Simulation summary

compound; case; theory; remark; result
an isolated pair of neutral Li and Mg atoms; lowest electronic state found, head-on collision, by centre-of-mass energy; scalar-relativistic LDA; not checked against measurements; "minimum approach distance at an energy of 1000 eV 0.189 Å; minimum approach distance at an energy of 3000 eV 0.0979 Å"
isolated neutral K–I diatomic system; lowest state found, impact parameter b = 0, vs. Ecm; scalar-relativistic LDA; not checked against measurements; "minimum approach distance at an energy of 1000 eV 0.603 Å; minimum approach distance at an energy of 3000 eV 0.4102 Å"
an isolated pair of neutral K and Ru atoms; lowest electronic state found, head-on collision, by centre-of-mass energy; scalar-relativistic PBE0; not checked against measurements; "minimum approach distance at an energy of 1000 eV 0.571 Å; minimum approach distance at an energy of 3000 eV 0.3904 Å"
isolated neutral As–Nb diatomic system; lowest state found, impact parameter b = 0, vs. Ecm; scalar-relativistic LDA; not checked against measurements; "minimum approach distance at an energy of 1 eV 1.737 Å; minimum approach distance at an energy of 3 eV 1.685 Å; minimum approach distance at an energy of 10 eV 1.559 Å; minimum approach distance at an energy of 30 eV 1.364 Å; minimum approach distance at an energy of 100 eV 1.101 Å; minimum approach distance at an energy of 300 eV 0.852 Å"
isolated neutral C–Y diatomic system; lowest state found, impact parameter b = 0, vs. Ecm; scalar-relativistic CCSD(T); not checked against measurements; "minimum approach distance at an energy of 1 eV 1.454 Å; minimum approach distance at an energy of 3 eV 1.381 Å; minimum approach distance at an energy of 10 eV 1.231 Å; minimum approach distance at an energy of 30 eV 1.047 Å; minimum approach distance at an energy of 100 eV 0.819 Å; minimum approach distance at an energy of 300 eV 0.603 Å"
an isolated pair of neutral Ga and In atoms; lowest electronic state found, head-on collision, by centre-of-mass energy; scalar-relativistic LDA; not checked against measurements; "minimum approach distance at an energy of 1 eV 1.919 Å; minimum approach distance at an energy of 3 eV 1.807 Å; minimum approach distance at an energy of 10 eV 1.603 Å; minimum approach distance at an energy of 30 eV 1.371 Å; minimum approach distance at an energy of 100 eV 1.110 Å; minimum approach distance at an energy of 300 eV 0.879 Å"
isolated neutral V–Hf diatomic system; lowest state found, impact parameter b = 0, vs. Ecm; scalar-relativistic ωB97M-V; "not checked against measurements; lacks spin-orbit coupling, which matters here"; "minimum approach distance at an energy of 1 eV 1.738 Å; minimum approach distance at an energy of 3 eV 1.636 Å; minimum approach distance at an energy of 10 eV 1.473 Å; minimum approach distance at an energy of 30 eV 1.280 Å; minimum approach distance at an energy of 100 eV 1.044 Å"
an isolated pair of neutral C and F atoms; lowest electronic state found, head-on collision, by centre-of-mass energy; scalar-relativistic LDA; not checked against measurements; "minimum approach distance at an energy of 1000 eV 0.2285 Å; minimum approach distance at an energy of 3000 eV 0.1253 Å"
pair of neutral Sn atoms in vacuum; lowest state found, impact parameter b = 0, vs. Ecm; scalar-relativistic PBE0; not checked against measurements; "minimum approach distance at an energy of 1000 eV 0.728 Å; minimum approach distance at an energy of 3000 eV 0.526 Å"
isolated neutral Cr–Sn diatomic system; lowest state found, impact parameter b = 0, vs. Ecm; scalar-relativistic PBE0; not checked against measurements; "minimum approach distance at an energy of 1000 eV 0.610 Å; minimum approach distance at an energy of 3000 eV 0.4299 Å"
an isolated pair of neutral Mg and Ru atoms; lowest electronic state found, head-on collision, by centre-of-mass energy; scalar-relativistic MP2; "not checked against measurements; less sure, as one determinant describes the pair poorly"; "minimum approach distance at an energy of 1 eV 1.882 Å; minimum approach distance at an energy of 1000 eV 0.504 Å"
isolated neutral B–Ni diatomic system; lowest state found, impact parameter b = 0, vs. Ecm; scalar-relativistic MP2; "not checked against measurements; far from CCSD(T), as second order isn't enough"; "minimum approach distance at an energy of 1 eV 1.198 Å; minimum approach distance at an energy of 3 eV 1.139 Å; minimum approach distance at an energy of 10 eV 1.022 Å"
isolated neutral Ne–Se diatomic system; lowest state found, impact parameter b = 0, vs. Ecm; scalar-relativistic Hartree-Fock; not checked against measurements; "minimum approach distance at an energy of 1 eV 2.212 Å; minimum approach distance at an energy of 3 eV 1.859 Å; minimum approach distance at an energy of 10 eV 1.395 Å; minimum approach distance at an energy of 30 eV 1.121 Å; minimum approach distance at an energy of 100 eV 0.872 Å; minimum approach distance at an energy of 300 eV 0.662 Å"
an isolated pair of neutral Cu and Ag atoms; lowest electronic state found, head-on collision, by centre-of-mass energy; scalar-relativistic ωB97M-V; not checked against measurements; "minimum approach distance at an energy of 1 eV 1.848 Å; minimum approach distance at an energy of 3 eV 1.746 Å; minimum approach distance at an energy of 10 eV 1.564 Å; minimum approach distance at an energy of 30 eV 1.347 Å; minimum approach distance at an energy of 100 eV 1.084 Å; minimum approach distance at an energy of 300 eV 0.842 Å"
an isolated pair of neutral V and W atoms; lowest electronic state found, head-on collision, by centre-of-mass energy; scalar-relativistic Hartree-Fock; not checked against measurements; "minimum approach distance at an energy of 300 eV 0.840 Å; minimum approach distance at an energy of 1000 eV 0.627 Å; minimum approach distance at an energy of 3000 eV 0.450 Å"
isolated neutral Cr–Hf diatomic system; lowest state found, impact parameter b = 0, vs. Ecm; scalar-relativistic CCSD(T); not checked against measurements; "minimum approach distance at an energy of 300 eV 0.831 Å; minimum approach distance at an energy of 1000 eV 0.623 Å; minimum approach distance at an energy of 3000 eV 0.4495 Å"